First-principles data

WIr2 in Immm | r2SCAN | shear modulus μ: 195 GPa | Young's modulus: 496 GPa
Hg2ZnTe3 in Imm2 | r²SCAN+rVV10 | shear modulus μ: 16 GPa | Young's modulus: 44 GPa
PtZnGa in P42/mmc | r2SCAN | shear modulus μ: 14 GPa | Young's modulus: 41 GPa
Ca2Mn3O8 in C2/m | r²SCAN+U+rVV10 | shear modulus μ: 65 GPa | Young's modulus: 170 GPa
BiAl2S4 in P4/nnc | r2SCAN | shear modulus μ: 21 GPa | Young's modulus: 50 GPa
Hf3Zr2Ni2 in C2/m | r2SCAN | shear modulus μ: 45 GPa | Young's modulus: 121 GPa
Na32Mn7NbO32 in P1 | r²SCAN+U | shear modulus μ: 27 GPa | Young's modulus: 70 GPa
ZrCrGe2 in Pbam | r2SCAN | shear modulus μ: 87 GPa | Young's modulus: 207 GPa
GeSe3 in P21/m | r²SCAN+rVV10 | shear modulus μ: 19 GPa | Young's modulus: 45 GPa; vs experiment: GeSe3 (amorphous): shear modulus 8.61 GPa (derived from Young's modulus and Poisson's ratio), Young's modulus 16.1 GPa (293 K)
Gd2AsI2 in P-3m1 | r²SCAN+rVV10 | shear modulus μ: 17 GPa | Young's modulus: 44 GPa
FeIn7V8O28 in P1 | r²SCAN+U | shear modulus μ: 42 GPa | Young's modulus: 114 GPa
Sc2AuZn in P4/mmm | r²SCAN+rVV10 | shear modulus μ: 57 GPa | Young's modulus: 143 GPa